First-principles data

| Formula | Space group | System | Method | Remark | Result |
|---|---|---|---|---|---|
| VScBa3O6 | C2/c | - | PBE+U | - | enthalpy of formation -3.15 eV per atom |
| ordered Zr0.5Hf0.5C | R-3m | - | r²SCAN | - | density ρ 9.543 g cm⁻³; mean distance to the closest neighbouring atom 2.332 angstrom; unit-cell edge length a 3.306 angstrom; lattice constant c 16.20 angstrom; mean Hf-site bond distance (CN = 6) 2.326 angstrom |
| Sr3Zr3Sn2C2 | P-4m2 | - | PBE+rVV10L | - | density of states N(E) averaged over approximately EF ± 0.2 eV 0.564 states/eV per atom |
| ordered Sn0.5Ge0.5Sb4Te7 | P2/m | - | rev-vdW-DF2 | - | cell volume per atom 32.0 A^3/atom |
| ordered W0.2Mo0.8S2 | Cm | - | PBE+D3(BJ) | - | unit-cell edge length a 15.06 angstrom; length of lattice vector b 3.153 angstrom; lattice constant c 10.90 angstrom; density ρ 5.713 g cm⁻³; mean distance to the closest neighbouring atom 2.399 angstrom; cell angle beta (conventional cell) 93.83 ° |
| NiCo3GeSi3 | Pm | on the lattice of Pt3NiGeSi3 | r²SCAN | - | density of states N(E) averaged over approximately EF ± 0.2 eV 0.555 states/eV per atom |
| ordered Al0.5Ga0.5 | P4/mmm | at 2 GPa | GGA-PBE | without LO-TO splitting | maximum zone-center phonon frequency (no LO-TO splitting) 249 1/cm |
| CdZnSSe | P-6m2 | - | optB88-vdW | - | cell volume per atom 27.0 A^3/atom |
| RhCo6Ni5 | P3m1 | - | GGA-PBE | - | enthalpy of formation 0.03 eV per atom |
| Zr2LaNaO6 | P4/mmm | - | GGA-PBE | - | enthalpy of formation -3.17 eV per atom |
| TiNiNa2O4 | P2/m | - | HSE | - | calculated Eg 2.89 eV |
| AlMoTiC | P-3m1 | - | GGA-PBE | - | density of states N(E) averaged over approximately EF ± 0.2 eV 0.304 states/eV per atom |